Simulation summary

crystal  symmetry  system  functional  remark  result
α-cristobalite SiO2(101) with 4.9 Q³ silanols per nm²  -  ordered monolayer of the silanetriol C12H12O3Si (O-H* + R-Si(OH)3 → O-Si(OH)2R* + H2O, R = biphenyl-4-yl), packing density 2.45 molecules/nm², 1 per supercell  rev-vdW-DF2  this kind of calculation missed its lab check; the silanes aren't cross-linked  coating thickness t (highest atom of the surface before coating to highest atom of the monolayer, H ignored) 6.6 Å
gas-phase abstraction Ni(acac)2 + OH → Ni(CH3C(O)CHC(CH2)O)(acac) + H2O  -  acac: acetylacetonate  r2SCAN-D4//ωB97X-D3(BJ)  the same calculation in ωB97M-V missed its lab check on activation energies; a ground state's spin is unsure  ΔH‡(298 K) from separated reactants on the quartet surface -28.7 kJ/mol
gas-phase dissociative electron attachment e⁻ + GeH2(OMe)2 → GeH(OMe)2 + H⁻  -  -  B2GP-PLYP-D3(BJ)//ωB97X-D3(BJ)  not checked against measurements  minimum energy thermochemically required for the reaction at 0 K 2.94 eV
CuAl  C2/m, No. 12  Mg_Cu defect, the 4i Cu position whose shortest interatomic distance is 2.49 Å, to Al, lattice parameter β = 125°  PBEsol + defect scattering theory  not checked against measurements  Tr(Δρ0)/(3c) (c → 0) 1.95 μΩ cm per at.%
the reaction MoO2(CH3)Cl* → MoO2Cl* + CH3* on Mo(321)  -  -  harmonic transition-state theory on rev-vdW-DF2  this method missed its lab check on barriers; the barrier may be too low, as DFT didn't follow the whole path  log10(kf/s⁻¹) at 200 °C 10.4; log10(kf/s⁻¹) at 300 °C 10.8; log10(kf/s⁻¹) at 400 °C 11.0; common logarithm of the rate constant of the back reaction in s⁻¹ per site, at 300 °C and unit coverages 4.9
W(OH)Cl4* + H* -> WCl4* + H2O* on W (110)  -  -  RPBE//rev-vdW-DF2  only an estimate, as no saddle converged  ETS − EIS, with the reactants adsorbed separately as the initial state 1.49 eV
breakup of the free negative ion TaBr2⁻ into TaBr and Br⁻ fragments  -  -  ωB97M-V//ωB97X-D3(BJ)  not checked against measurements; includes a large, rough spin-orbit shift; a ground state's spin is unsure  D(0 K) 2.85 eV
the gas-phase dissociation RuH → Ru + H  -  -  B2GP-PLYP-D3(BJ)//ωB97X-D3(BJ)  not checked against measurements; an atom's spin-orbit lowering may be too small  0 K bond dissociation energy 2.53 eV